{"compound": "LaLuTe3", "space_group": "Cmcm", "method": "r2SCAN+rVV10", "D_calc [g cm⁻³]": 7.10, "energy relative to the most stable decomposition products [meV per atom]": 0, "energy of cohesion [eV/atom]": 4.99}
{"compound": "AgCo(SeO4)2", "space_group": "C2/m", "method": "r2SCAN+U", "V/N [A^3/atom]": 13.3}